[HSE06+D3(BJ)] P2 Si1 Sn1 (space group No. 8) (remark: doubtful: it includes the strain energy of another functional's geometry): formation energy = 0.0 eV/atom
[LDA] cadmium hafnate (space group No. 161): formation energy = -3.0 eV/atom
[LDA] Bi1 Sb1 Sc3 Te1 (space group No. 15): formation energy = -1.1 eV/atom
[PBEsol] Ag1 F6 K1 Si1 (space group No. 149): formation energy = -2.7 eV/atom
[r2SCAN+SOC] Al3 In2 La3 Mg1 Y3 (space group No. 44): formation energy = -0.4 eV/atom
[RPA@r2SCAN] F6 Hg1 Li2 Mg1 (space group No. 146): formation energy = -2.8 eV/atom
[HSE06] S5 Se1 Sr6 (space group No. 12): formation energy = -2.3 eV/atom
[LDA] VRh (space group P4/mmm): formation energy = -0.4 eV/atom